Relaxed structures from a DFT study of CoCp(CO)2 adsorbed on bare hexagonal La2O3(0001)

They can include metastable forms and reference structures, such as a clean host or a free molecule. Learned potentials proposed many of the starting structures, and made any amorphous part.

A slab (C7CoH5La36O56), relaxed in r2SCAN+rVV10 with the first 45 atoms held:
105
Lattice="11.7859 0 0 -5.893 10.2069 0 0 0 31" pbc="T T F"
O 1.963 1.134 5
O 5.891 1.134 5
O 9.82 1.134 5
O -0.001 4.536 5
O 3.927 4.536 5
O 7.856 4.536 5
O -1.966 7.938 5
O 1.963 7.938 5
O 5.891 7.938 5
La -0.001 2.267 5.603
La 3.928 2.267 5.603
La 7.856 2.267 5.603
La -1.965 5.67 5.603
La 1.963 5.67 5.603
La 5.892 5.67 5.603
La -3.93 9.072 5.603
La -0.001 9.072 5.603
La 3.928 9.072 5.603
O 3.926 0 7.106
O 7.855 0 7.106
O 11.784 0 7.106
O 1.962 3.402 7.106
O 5.891 3.402 7.106
O 9.819 3.402 7.106
O -0.002 6.805 7.106
O 3.926 6.805 7.106
O 7.855 6.805 7.106
La 1.96 1.131 8.585
La 5.888 1.131 8.585
La 9.817 1.131 8.585
La -0.005 4.533 8.585
La 3.924 4.533 8.585
La 7.853 4.533 8.585
La -1.969 7.936 8.585
La 1.96 7.936 8.585
La 5.888 7.936 8.585
O -0.004 2.265 9.241
O 3.924 2.265 9.241
O 7.853 2.265 9.241
O -1.968 5.668 9.241
O 1.96 5.668 9.241
O 5.889 5.668 9.241
O -3.933 9.07 9.241
O -0.004 9.07 9.241
O 3.924 9.07 9.241
O 1.978 1.115 11.014
O 9.797 1.13 11.027
O 3.891 4.532 11.031
O 0.007 4.558 11.031
O -1.982 7.931 11.002
O 5.893 7.966 10.994
O 5.892 1.134 11.053
O 7.884 4.511 11.058
O 1.96 7.922 11.057
La 0.003 2.269 11.697
La 3.915 2.282 11.681
La 7.854 2.256 11.684
La -1.954 5.681 11.683
La 1.962 5.661 11.725
La 5.877 5.681 11.69
La -3.939 9.059 11.659
La -0.02 9.051 11.665
La 3.938 9.063 11.681
O 5.863 3.474 13.14
O 7.79 6.81 13.138
O -0.106 6.855 13.133
O 4.064 6.85 13.095
O 0.009 0.096 13.216
O 1.898 3.263 13.167
O -1.993 10.151 13.165
O 1.949 10.173 13.187
O -1.804 3.333 13.27
La 2.053 1.058 14.586
La 5.905 1.092 14.622
La 7.816 4.545 14.63
La -1.978 7.954 14.644
La 1.949 7.998 14.6
La 9.763 1.093 14.726
La 3.954 4.495 14.729
La -0.04 4.638 14.714
La 5.882 7.911 14.681
O 1.975 5.724 14.913
O 3.971 2.198 15.149
O 7.807 2.279 15.153
O -2.03 5.706 15.197
O 3.91 9.04 15.23
O 5.889 5.655 15.319
O -3.933 9.057 15.259
O -0.009 9.059 15.293
O 0.171 2.264 15.621
C -0.442 2.515 16.82
O 10.368 1.759 17.058
O 2.848 4.002 17.2
C 1.696 3.967 17.424
H -1.106 6.556 17.686
H 9.09 4.378 17.79
Co 0.074 3.96 17.861
C -0.978 5.701 18.33
C -1.822 4.563 18.393
C 0.074 5.5 19.268
C -1.31 3.676 19.397
H 0.906 6.166 19.436
H 10.069 2.707 19.635
C -0.147 4.255 19.939
H 0.492 3.822 20.692

A slab (C7CoH5La36O56), relaxed in r2SCAN+rVV10 with the first 45 atoms held:
105
Lattice="11.7859 0 0 -5.893 10.2069 0 0 0 31" pbc="T T F"
O 1.963 1.134 5
O 5.891 1.134 5
O 9.82 1.134 5
O -0.001 4.536 5
O 3.927 4.536 5
O 7.856 4.536 5
O -1.966 7.938 5
O 1.963 7.938 5
O 5.891 7.938 5
La -0.001 2.267 5.603
La 3.928 2.267 5.603
La 7.856 2.267 5.603
La -1.965 5.67 5.603
La 1.963 5.67 5.603
La 5.892 5.67 5.603
La -3.93 9.072 5.603
La -0.001 9.072 5.603
La 3.928 9.072 5.603
O 3.926 0 7.106
O 7.855 0 7.106
O 11.784 0 7.106
O 1.962 3.402 7.106
O 5.891 3.402 7.106
O 9.819 3.402 7.106
O -0.002 6.805 7.106
O 3.926 6.805 7.106
O 7.855 6.805 7.106
La 1.96 1.131 8.585
La 5.888 1.131 8.585
La 9.817 1.131 8.585
La -0.005 4.533 8.585
La 3.924 4.533 8.585
La 7.853 4.533 8.585
La -1.969 7.936 8.585
La 1.96 7.936 8.585
La 5.888 7.936 8.585
O -0.004 2.265 9.241
O 3.924 2.265 9.241
O 7.853 2.265 9.241
O -1.968 5.668 9.241
O 1.96 5.668 9.241
O 5.889 5.668 9.241
O -3.933 9.07 9.241
O -0.004 9.07 9.241
O 3.924 9.07 9.241
O 1.971 1.114 11.027
O 9.79 1.129 11.032
O 3.896 4.523 10.993
O 7.871 4.505 11.031
O 0.001 4.557 11.013
O 1.971 7.927 11.002
O 5.9 1.138 11.056
O -1.973 7.938 11.053
O 5.893 7.974 11.059
La -0.012 2.27 11.697
La 3.923 2.281 11.681
La 7.857 2.27 11.726
La 5.882 5.65 11.69
La -1.978 5.651 11.681
La 1.972 5.668 11.658
La -3.926 9.076 11.684
La 0.02 9.065 11.665
La 3.905 9.076 11.683
O 5.773 3.497 13.094
O 3.948 6.742 13.137
O 7.801 6.74 13.141
O 1.963 10.088 13.131
O 3.958 0.004 13.187
O -1.817 3.416 13.166
O 1.867 3.361 13.216
O 0.052 6.807 13.165
O -0.03 0.173 13.27
La 5.839 1.09 14.6
La 0.011 4.65 14.587
La 1.948 7.918 14.643
La 5.897 7.897 14.629
La -1.942 7.969 14.623
La 9.745 1.048 14.711
La 2.019 1.104 14.726
La 3.949 4.54 14.681
La 7.872 4.581 14.729
O 7.796 2.251 14.904
O 3.957 2.267 15.231
O -1.933 5.742 15.152
O -3.922 9.023 15.152
O 3.922 8.997 15.194
O 1.971 5.673 15.258
O 5.899 5.675 15.32
O 0.007 9.071 15.294
O -0.093 2.417 15.621
C -0.005 1.759 16.82
O 1.137 1.292 17.058
O 8.845 3.863 17.198
C 9.452 2.882 17.42
H 2.722 9.364 17.676
H 5.402 9.079 17.789
Co 10.27 1.48 17.857
C 3.395 9.903 18.323
C 4.803 9.744 18.391
C 8.932 0.708 19.259
C 11.204 0.425 19.395
H 7.938 1.094 19.422
H 0.459 0.559 19.637
C 10.117 1.142 19.933
H 10.169 1.912 20.686

A slab (C7CoH5La36O56), relaxed in r2SCAN+rVV10 with the first 45 atoms held:
105
Lattice="11.7859 0 0 -5.893 10.2069 0 0 0 31" pbc="T T F"
O 1.963 1.134 5
O 5.891 1.134 5
O 9.82 1.134 5
O -0.001 4.536 5
O 3.927 4.536 5
O 7.856 4.536 5
O -1.966 7.938 5
O 1.963 7.938 5
O 5.891 7.938 5
La -0.001 2.267 5.603
La 3.928 2.267 5.603
La 7.856 2.267 5.603
La -1.965 5.67 5.603
La 1.963 5.67 5.603
La 5.892 5.67 5.603
La -3.93 9.072 5.603
La -0.001 9.072 5.603
La 3.928 9.072 5.603
O 3.926 0 7.106
O 7.855 0 7.106
O 11.784 0 7.106
O 1.962 3.402 7.106
O 5.891 3.402 7.106
O 9.819 3.402 7.106
O -0.002 6.805 7.106
O 3.926 6.805 7.106
O 7.855 6.805 7.106
La 1.96 1.131 8.585
La 5.888 1.131 8.585
La 9.817 1.131 8.585
La -0.005 4.533 8.585
La 3.924 4.533 8.585
La 7.853 4.533 8.585
La -1.969 7.936 8.585
La 1.96 7.936 8.585
La 5.888 7.936 8.585
O -0.004 2.265 9.241
O 3.924 2.265 9.241
O 7.853 2.265 9.241
O -1.968 5.668 9.241
O 1.96 5.668 9.241
O 5.889 5.668 9.241
O -3.933 9.07 9.241
O -0.004 9.07 9.241
O 3.924 9.07 9.241
O 1.977 1.109 11.033
O 5.89 1.145 11.002
O 9.794 1.124 11.014
O 7.877 4.513 10.993
O 0.005 4.552 11.026
O 5.905 7.965 11.033
O 3.889 4.517 11.06
O -1.981 7.942 11.055
O 1.961 7.931 11.055
La 3.929 2.245 11.684
La -0.005 2.257 11.697
La 7.846 2.275 11.659
La -1.981 5.659 11.681
La 1.951 5.67 11.685
La 5.908 5.67 11.689
La -3.938 9.071 11.725
La -0.014 9.093 11.665
La 3.944 9.07 11.681
O 4.023 0.055 13.13
O 5.93 3.449 13.136
O 7.829 6.649 13.095
O 4.008 6.787 13.139
O 7.817 0.044 13.166
O 11.694 0.124 13.167
O -1.887 3.337 13.22
O -0.031 6.829 13.187
O 1.815 3.29 13.27
La 5.91 1.129 14.644
La 9.71 1.088 14.588
La 3.953 4.56 14.626
La -1.908 7.91 14.603
La 1.916 7.945 14.621
La 2.067 1.105 14.706
La -0.007 4.595 14.73
La 7.837 4.55 14.682
La 5.837 7.925 14.726
O -3.893 9.023 14.902
O 1.996 5.704 15.144
O 3.842 9.063 15.147
O 3.986 2.298 15.187
O -1.984 5.691 15.238
O 7.843 2.271 15.26
O 5.877 5.67 15.32
O -0.013 9.079 15.297
O -0.092 2.111 15.63
C 0.457 2.508 16.821
O 0.317 3.735 17.058
O 5.962 9.116 17.197
C -5.273 10.13 17.415
H 4.269 0.916 17.664
H 3.295 3.429 17.74
Co 1.445 1.321 17.848
C 3.481 1.279 18.306
C 2.977 2.604 18.356
C 2.75 0.512 19.257
C 1.959 2.661 19.363
H -3.027 9.661 19.437
H 1.361 3.527 19.593
C 1.824 1.375 19.923
H 1.12 1.08 20.684

A slab (C7CoH5La36O56), relaxed in r2SCAN+rVV10 with the first 45 atoms held:
105
Lattice="11.7859 0 0 -5.893 10.2069 0 0 0 31" pbc="T T F"
O 1.963 1.134 5
O 5.891 1.134 5
O 9.82 1.134 5
O -0.001 4.536 5
O 3.927 4.536 5
O 7.856 4.536 5
O -1.966 7.938 5
O 1.963 7.938 5
O 5.891 7.938 5
La -0.001 2.267 5.603
La 3.928 2.267 5.603
La 7.856 2.267 5.603
La -1.965 5.67 5.603
La 1.963 5.67 5.603
La 5.892 5.67 5.603
La -3.93 9.072 5.603
La -0.001 9.072 5.603
La 3.928 9.072 5.603
O 3.926 0 7.106
O 7.855 0 7.106
O 11.784 0 7.106
O 1.962 3.402 7.106
O 5.891 3.402 7.106
O 9.819 3.402 7.106
O -0.002 6.805 7.106
O 3.926 6.805 7.106
O 7.855 6.805 7.106
La 1.96 1.131 8.585
La 5.888 1.131 8.585
La 9.817 1.131 8.585
La -0.005 4.533 8.585
La 3.924 4.533 8.585
La 7.853 4.533 8.585
La -1.969 7.936 8.585
La 1.96 7.936 8.585
La 5.888 7.936 8.585
O -0.004 2.265 9.241
O 3.924 2.265 9.241
O 7.853 2.265 9.241
O -1.968 5.668 9.241
O 1.96 5.668 9.241
O 5.889 5.668 9.241
O -3.933 9.07 9.241
O -0.004 9.07 9.241
O 3.924 9.07 9.241
O 1.976 1.112 11.013
O 9.789 1.129 11.044
O 3.889 4.538 10.985
O 0.007 4.566 11.023
O -1.977 7.93 11.045
O 1.964 7.917 10.992
O 5.891 7.971 11.018
O 5.898 1.139 11.072
O 7.886 4.5 11.109
La -0.004 2.272 11.695
La 3.916 2.296 11.662
La -1.949 5.667 11.701
La 1.976 5.68 11.677
La 5.864 5.671 11.693
La -3.941 9.065 11.659
La 0.022 9.053 11.666
La 3.905 9.059 11.684
La 7.859 2.239 11.752
O 5.684 3.504 13.127
O 3.99 6.795 13.077
O 0.019 6.851 13.148
O 1.941 10.039 13.095
O 3.894 0.026 13.235
O -1.688 3.339 13.238
O 1.914 3.295 13.22
O 7.764 6.845 13.166
O 0.029 0.144 13.262
La 2.039 1.089 14.634
La 5.809 1.096 14.614
La 0.022 4.654 14.642
La 1.935 7.964 14.622
La 9.79 1.077 14.717
O 7.801 2.245 14.726
La 3.954 4.51 14.69
La 7.828 4.588 14.703
La 5.904 7.916 14.651
La -1.982 7.979 14.662
O -1.994 5.734 15.087
O 2.015 5.715 15.121
O 3.919 9.031 15.174
O 3.932 2.239 15.33
O 5.883 5.685 15.305
O -3.936 9.073 15.301
O -0.019 9.086 15.299
O 0.086 2.201 15.714
C -0.468 2.772 16.813
O -0.138 3.954 17.031
H 5.867 9.726 17.235
O 8.179 3.816 17.254
C 8.933 2.939 17.483
H 3.24 9.271 17.647
Co 10.093 1.775 17.798
C 5.239 10.183 17.987
C 3.862 9.945 18.213
C -0.202 0.923 18.97
H 0.801 1.312 19.056
C 9.354 0.546 19.317
H 8.354 0.613 19.716
C 10.491 1.259 19.799
H 10.504 1.96 20.618

A slab (C7CoH5La36O56), relaxed in r2SCAN+rVV10 with the first 45 atoms held:
105
Lattice="11.7859 0 0 -5.893 10.2069 0 0 0 31" pbc="T T F"
O 1.963 1.134 5
O 5.891 1.134 5
O 9.82 1.134 5
O -0.001 4.536 5
O 3.927 4.536 5
O 7.856 4.536 5
O -1.966 7.938 5
O 1.963 7.938 5
O 5.891 7.938 5
La -0.001 2.267 5.603
La 3.928 2.267 5.603
La 7.856 2.267 5.603
La -1.965 5.67 5.603
La 1.963 5.67 5.603
La 5.892 5.67 5.603
La -3.93 9.072 5.603
La -0.001 9.072 5.603
La 3.928 9.072 5.603
O 3.926 0 7.106
O 7.855 0 7.106
O 11.784 0 7.106
O 1.962 3.402 7.106
O 5.891 3.402 7.106
O 9.819 3.402 7.106
O -0.002 6.805 7.106
O 3.926 6.805 7.106
O 7.855 6.805 7.106
La 1.96 1.131 8.585
La 5.888 1.131 8.585
La 9.817 1.131 8.585
La -0.005 4.533 8.585
La 3.924 4.533 8.585
La 7.853 4.533 8.585
La -1.969 7.936 8.585
La 1.96 7.936 8.585
La 5.888 7.936 8.585
O -0.004 2.265 9.241
O 3.924 2.265 9.241
O 7.853 2.265 9.241
O -1.968 5.668 9.241
O 1.96 5.668 9.241
O 5.889 5.668 9.241
O -3.933 9.07 9.241
O -0.004 9.07 9.241
O 3.924 9.07 9.241
O 1.979 1.115 11.014
O 9.797 1.13 11.026
O 3.891 4.533 11.033
O 0.006 4.559 11.033
O -1.981 7.931 11.002
O 5.894 7.968 10.993
O 5.892 1.135 11.054
O 7.885 4.511 11.06
O 1.961 7.922 11.055
La 0.003 2.269 11.697
La 3.914 2.282 11.681
La 7.855 2.256 11.685
La -1.953 5.682 11.683
La 1.961 5.663 11.725
La 5.877 5.684 11.689
La -3.938 9.059 11.659
La -0.019 9.051 11.665
La 3.938 9.064 11.681
O 5.86 3.48 13.139
O 7.788 6.814 13.136
O -0.102 6.858 13.129
O 4.069 6.858 13.096
O 0.01 0.1 13.22
O 1.893 3.261 13.167
O -1.991 10.149 13.166
O 1.949 10.168 13.186
O -1.802 3.326 13.27
La 2.05 1.06 14.588
La 5.902 1.088 14.621
La 7.815 4.544 14.625
La -1.978 7.955 14.644
La 1.953 8.002 14.603
La 9.765 1.099 14.732
La 3.961 4.495 14.725
La -0.034 4.64 14.704
La 5.882 7.914 14.682
O 1.981 5.726 14.902
O 3.971 2.198 15.145
O 7.803 2.278 15.144
O -2.028 5.705 15.183
O 3.912 9.046 15.239
O 5.893 5.656 15.319
O -3.933 9.059 15.26
O -0.008 9.057 15.298
O 0.174 2.268 15.632
C -0.446 2.55 16.821
O 10.345 1.819 17.059
O 2.868 4.006 17.196
C 1.715 3.978 17.413
H 9.131 4.575 17.726
H -0.943 6.658 17.654
Co 0.091 4.001 17.844
C -1.781 4.704 18.345
C -0.876 5.794 18.296
C 0.148 5.536 19.252
C -1.334 3.79 19.355
H 1.012 6.157 19.434
H 9.992 2.843 19.584
C -0.15 4.306 19.918
H 0.451 3.839 20.682
